Calculated properties

| Crystal | Symmetry | Case | Method | Result |
|---|---|---|---|---|
| intermetallic TiNi<sub>7</sub> | P-6m2, hexagonal | - | DFT (r2SCAN) | density of states N(E) averaged over approximately E<sub>F</sub> ± 0.4 eV 1.116 states/eV per atom; spin polarization ratio near the Fermi energy -57.51 %; largest single-site spin moment (m<sub>max</sub>) 0.699 μ_B |
| yttrium nickel telluride Y<sub>5</sub>Ni<sub>2</sub>Te | Fmmm, orthorhombic | point defect I<sub>Te</sub>, 1 in every 4 substituted | DFT (r2SCAN) | substitution energy 1.29 eV |
| CdHg3Se2Te2 | R3m | (11-20) surface, 4.5 Å film | HSE12 | theoretical lowest direct band-gap energy E<sub>dir</sub> 2.337 eV |
| zirconium titanium germanide ZrTi<sub>3</sub>Ge<sub>2</sub> | I4mm, tetragonal | neutral point defect V<sub>Zr</sub>, calculated in a cell of 30 atoms | vdW-DF3-opt1 | density of states N(E) averaged over approximately E<sub>F</sub> ± 0.4 eV 1.072 states/eV per atom |